First-principles data

With PBEsol, we obtain for ordered Ba0.25Ca0.75S [Cmmm, No. 65] (remark: doubtful) an electron effective mass of 0.42 m_e.
With MACE-MPA-0 (machine-learned potential), we obtain for Cd3PbS2Te2 [Pm] a formation energy of -0.41 eV/atom.
Calculations on LuYMg6 [P4/mmm, No. 123] with r2SCAN (remark: doubtful) yield a density of states within about 0.2 eV of the Fermi level of 0.796 states/eV per atom.
With PBEsol, we obtain for WNi2 [Cmcm] (+2% biaxial strain in the (001) plane) a volume of 12.3 Å³/atom.
Calculations on AlBNAs [P3m1, No. 156] with HLE17 yield a density of states within about 0.4 eV of the Fermi level of 0.156 states/eV per atom.
With PET-OMat-S (machine-learned potential), we obtain for Al2IrCrO8 [Cmmm, No. 65] a shear modulus (Hill average) of 107.7 GPa, a Young's modulus (Hill average) of 275.2 GPa, a Poisson's ratio (Hill average) of 0.278, a longitudinal speed of sound in a polycrystal of 7.652 km/s, a transverse speed of sound in a polycrystal of 4.244 km/s and an elastic Debye temperature of 656.3 K.
Calculations on SrRh2Si2 [I4/mmm, No. 139] with PBEsol yield a bulk modulus of 109 GPa.
Calculations on GeSb2Se4 [I-4m2, No. 119] with MACE-MPA-0 (machine-learned potential) yield a volume of 26.5 Å³/atom.